[SevenNet-l3i5 (machine-learned potential)] hexagonal Ta4WN5 (space group P-6m2): volume = 10.8 Å³ per atom
[PBEsol] tetragonal ordered MnIn0.5Al0.5 (space group P4/mmm), in the Mn2InGa lattice (remark: without LO-TO splitting): highest zone-center phonon = 331 cm⁻¹
[PBEsol] AgAlS2 (space group P-4m2): lowest optical phonon at the zone centre (negative if imaginary) = 64.70 cm⁻¹
[LDA] In4AlBi4Sb (space group P1): density of states within about 0.4 eV of the Fermi level = 0.091 states/eV per atom
[OFR2] Lu5YO9 (space group P31m): volume = 12.7 Å³ per atom
[PBEsol] CsScSeTe (space group R3m): volume = 31.3 Å³ per atom
[DD-r²SCANH] tetragonal Ga2AlBP4 (space group I-42m): theoretical band gap = 1.94 eV
[PBEsol] monoclinic Nb4Pt (space group C2/m) (remark: without LO-TO splitting): highest zone-center phonon = 232 cm⁻¹
[r²SCAN+D3(BJ)] NaLi3HfS4 (space group P-43m): formation energy = -1.58 eV per atom
[rVV10] HfTiS6 (space group Pm): lowest optical phonon at the zone centre (negative if imaginary) = 54.42 cm⁻¹
[HSE06] K2CaBr4 (space group C2/m): theoretical band gap = 5.38 eV
[optB86b-vdW] cubic perovskite barium zirconium oxide: highest zone-centre vibration of the computed cell = 794.6 cm⁻¹
[HSE06] tetragonal Rb2InH5 (space group I4mm): theoretical band gap = 2.56 eV
[PBEsol] GeZrSnO6 (space group Cm): volume = 12.2 Å³ per atom
[DD-r²SCANH] rhombohedral ordered ZnS0.2Te0.8 (space group R3m), applied [11-20]–[0001] shear of +3.38%: theoretical band gap = 1.66 eV
[LDA] NaLaSe2 (space group R-3m): hole mass (harmonic mean over directions) = 1.118 m_e